H-terminated Si(100)-(2×1) (one H per dimer atom), band of the bend of CH bonded to two C (mixed with the C-C stretch of CH bonded to two C; the 3rd highest in wavenumber of 7 such; 2 modes per cell) at the reacting site after the step Si-H* + CoCp2 → Si-C5H5* + CoH(C5H5), slab model with a cell area of 1.2 nm² | rev-vdW-DF2 (remark: not checked against measurements; the product may have lower forms) | IR intensity per cell from the dynamic dipole normal to the surface 2.3 km/mol
amorphous SiO2 surface with 4.1 OH groups per nm², band of the bend of OH bonded to Si (the highest in wavenumber of 3 such; one mode per cell) at the reacting site before the step O-H* + Hf(NEtMe)4 → O-Hf(NEtMe)3* + HNEtMe, slab model with a cell area of 1.5 nm² | rev-vdW-DF2 (remark: not checked against measurements; one small patch, and a learned potential made the glass) | IR intensity per cell from the dynamic dipole normal to the surface 22 km/mol
bare Mo(110) surface, band of the bend of CH bonded to two C and Ru (mixed with the C-C stretch of CH bonded to two C and Ru; the highest in wavenumber of 6 such; 2 modes per cell) at the reacting site after the step RuCp2 → Ru(C5H5)* + C5H5*, slab model with a cell area of 1.1 nm² | DFT (PBEsol) (remark: not checked against measurements; the product may have lower forms) | IR intensity per cell from the dynamic dipole normal to the surface 0.0 km/mol
hydroxyl-covered (0001) face of alpha-Al2O3 with 15.3 bridged OH groups/nm², band of the umbrella of CH3 bonded to Si (2 modes per cell) at the reacting site after the step O-H* + O-SiMe2(NMe2)* → (O)2SiMe2* + HNMe2 (earlier: SiMe2(NMe2)2 binds at O-H and loses NMe2 as HNMe2), slab model with a cell area of 1.4 nm² | DFT (PBEsol) (remark: not checked against measurements; the product may have lower forms) | IR intensity per cell from the dynamic dipole normal to the surface 39 km/mol
AlN(10-10) fully covered with Al–OH and N–H groups (one adsorbate per top-layer Al or N), band of the O-H stretch of weakly hydrogen-bonded OH bonded to Al (one mode per cell) at the reacting site after the step O-H* + MoO2Cl2 → O-MoO2Cl* + HCl, slab model with a cell area of 0.9 nm² | DFT (PBEsol) (remark: not checked against measurements; the product may have lower forms; rough, from few k-points) | IR intensity per cell summed over both in-plane directions 84 km/mol
Ru(0001) with a (2×2) O adlayer at quarter-monolayer coverage in hcp hollows, band of the umbrella of CH3 bonded to In (2 modes per cell) at the reacting site after the step InMe3 → InMe2* + Me*, slab model with a cell area of 1.0 nm² | r2SCAN+rVV10 (remark: not checked against measurements; the product may have lower forms) | IR intensity per cell from the dynamic dipole normal to the surface 0.1 km/mol
(0001) surface of β-Si3N4 bearing 6.0 NH2 and 6.0 NH per square nanometer, band of the antisymmetric Si-N stretch of NH bonded to two Si (one mode per cell) at the reacting site after the step N-H* + Si(nPr)(OMe)3 → N-Si(nPr)(OMe)2* + MeOH, slab model with a cell area of 1.5 nm² | r2SCAN+rVV10 (remark: not checked against measurements; the product may have lower forms) | IR intensity per cell from the dynamic dipole normal to the surface 91 km/mol
hydroxyl-terminated monoclinic HfO2(-111) with 2.3 terminal and 2.3 bridged OH per nm², band of the O-H stretch of hydrogen-bonded OH bonded to two Hf (the higher in wavenumber of 2 such; one mode per cell) at the reacting site after the step O-H* + Si2Cl6 → O-Si(SiCl3)Cl2* + HCl (SiCl3 = trichlorosilyl), slab model with a cell area of 1.3 nm² | rev-vdW-DF2 (remark: not checked against measurements; the product may have lower forms) | IR intensity per cell from the dynamic dipole normal to the surface 54 km/mol